Calculated properties

Ba2Zn2O2TeSe (P3m1), holes; r²SCAN + spin-orbit coupling; thermopower S with 1e+18 carriers/cm³ at 600 K: 487 μV/K; thermopower S with 1e+19 carriers/cm³ at 600 K: 289 μV/K; thermopower S with 1e+20 carriers/cm³ at 600 K: 103 μV/K
Y2ZnPtO6 (P21/c), free carriers (electrons); r²SCAN + spin-orbit coupling; thermopower S with 1e+18 carriers/cm³ at 600 K: -732 μV/K; thermopower S with 1e+19 carriers/cm³ at 600 K: -534 μV/K; thermopower S with 1e+20 carriers/cm³ at 600 K: -338 μV/K; thermopower S with 1e+21 carriers/cm³ at 600 K: -154 μV/K
KNaO (P4/nmm), free carriers (electrons); r²SCAN + spin-orbit coupling; thermopower S with 1e+18 carriers/cm³ at 600 K: -461 μV/K; thermopower S with 1e+19 carriers/cm³ at 600 K: -266 μV/K; thermopower S with 1e+20 carriers/cm³ at 600 K: -102 μV/K
cubic perovskite RbCdF3, holes; r²SCAN + spin-orbit coupling; thermopower S with 1e+18 carriers/cm³ at 600 K: 755 μV/K; thermopower S with 1e+19 carriers/cm³ at 600 K: 557 μV/K; thermopower S with 1e+20 carriers/cm³ at 600 K: 358 μV/K; thermopower S with 1e+21 carriers/cm³ at 600 K: 160 μV/K
C2H5LiS (P21/c), holes; r²SCAN + spin-orbit coupling; thermopower S with 1e+18 carriers/cm³ at 600 K: 785 μV/K; thermopower S with 1e+19 carriers/cm³ at 600 K: 587 μV/K; thermopower S with 1e+20 carriers/cm³ at 600 K: 388 μV/K; thermopower S with 1e+21 carriers/cm³ at 600 K: 185 μV/K
PrAsS (Pnma), free carriers (electrons); r²SCAN + spin-orbit coupling (remark: The undoped crystal's own electrons and holes change the coefficient by 10 μV/K or more up to 10¹⁸ per cm³ at 300 K, up to 10¹⁹ at 600 K and up to 10²⁰ at 900 K, and the second set's often at heavier doping and lower temperature too. Those values hang on the gap, and on giving electrons and holes the same relaxation time. r2SCAN usually makes a gap too narrow. In the DFT code and without spin-orbit coupling, HSE06 gives these bands a gap of 0.05 eV); thermopower S with 1e+18 carriers/cm³ at 600 K: -66 μV/K; thermopower S with 1e+19 carriers/cm³ at 600 K: -138 μV/K; thermopower S with 1e+20 carriers/cm³ at 600 K: -115 μV/K; thermopower S with 1e+21 carriers/cm³ at 600 K: -36 μV/K
ReO3-type ScF3, free carriers (electrons); r²SCAN + spin-orbit coupling; thermopower S with 1e+18 carriers/cm³ at 600 K: -816 μV/K; thermopower S with 1e+19 carriers/cm³ at 600 K: -617 μV/K; thermopower S with 1e+20 carriers/cm³ at 600 K: -419 μV/K; thermopower S with 1e+21 carriers/cm³ at 600 K: -222 μV/K
Ca4Sb2S (I-42d), holes; HSE06 + spin-orbit coupling; thermopower S with 1e+18 carriers/cm³ at 600 K: 496 μV/K; thermopower S with 1e+19 carriers/cm³ at 600 K: 304 μV/K; thermopower S with 1e+20 carriers/cm³ at 600 K: 150 μV/K; thermopower S with 1e+21 carriers/cm³ at 600 K: 50 μV/K
ZnSnAsP (Cc), electrons; HSE06 + spin-orbit coupling; thermopower S with 1e+18 carriers/cm³ at 600 K: -278 μV/K; thermopower S with 1e+19 carriers/cm³ at 600 K: -132 μV/K; thermopower S with 1e+20 carriers/cm³ at 600 K: -131 μV/K
Rb2U3O8(TeO3)2 (P-1), free carriers (electrons); r²SCAN + spin-orbit coupling (remark: The electrons are so heavy that they may hop rather than move in bands, which the calculation assumes); thermopower S with 1e+18 carriers/cm³ at 600 K: -847 μV/K; thermopower S with 1e+19 carriers/cm³ at 600 K: -648 μV/K; thermopower S with 1e+20 carriers/cm³ at 600 K: -450 μV/K; thermopower S with 1e+21 carriers/cm³ at 600 K: -250 μV/K
InGa7O12 (P-1), holes; r²SCAN + spin-orbit coupling; thermopower S with 1e+18 carriers/cm³ at 600 K: 806 μV/K; thermopower S with 1e+19 carriers/cm³ at 600 K: 608 μV/K; thermopower S with 1e+20 carriers/cm³ at 600 K: 410 μV/K; thermopower S with 1e+21 carriers/cm³ at 600 K: 212 μV/K
BaSr2(PO4)2 (R-3m), free carriers (electrons); HSE06 + spin-orbit coupling; thermopower S with 1e+18 carriers/cm³ at 600 K: -567 μV/K; thermopower S with 1e+19 carriers/cm³ at 600 K: -375 μV/K; thermopower S with 1e+20 carriers/cm³ at 600 K: -219 μV/K; thermopower S with 1e+21 carriers/cm³ at 600 K: -98 μV/K
tetragonal BiOI (P4/nmm), holes; r²SCAN + spin-orbit coupling; thermopower S with 1e+18 carriers/cm³ at 600 K: 771 μV/K; thermopower S with 1e+19 carriers/cm³ at 600 K: 572 μV/K; thermopower S with 1e+20 carriers/cm³ at 600 K: 375 μV/K; thermopower S with 1e+21 carriers/cm³ at 600 K: 185 μV/K
KSbP2S6 (P21), holes; r²SCAN + spin-orbit coupling; thermopower S with 1e+18 carriers/cm³ at 600 K: 709 μV/K; thermopower S with 1e+19 carriers/cm³ at 600 K: 511 μV/K; thermopower S with 1e+20 carriers/cm³ at 600 K: 318 μV/K; thermopower S with 1e+21 carriers/cm³ at 600 K: 150 μV/K
CsS3 (P-1), holes; r²SCAN + spin-orbit coupling; thermopower S with 1e+18 carriers/cm³ at 600 K: 689 μV/K; thermopower S with 1e+19 carriers/cm³ at 600 K: 490 μV/K; thermopower S with 1e+20 carriers/cm³ at 600 K: 292 μV/K; thermopower S with 1e+21 carriers/cm³ at 600 K: 96 μV/K
La2SiO4(CO3) (P-1), holes; r²SCAN + spin-orbit coupling; thermopower S with 1e+18 carriers/cm³ at 600 K: 719 μV/K; thermopower S with 1e+19 carriers/cm³ at 600 K: 521 μV/K; thermopower S with 1e+20 carriers/cm³ at 600 K: 324 μV/K; thermopower S with 1e+21 carriers/cm³ at 600 K: 136 μV/K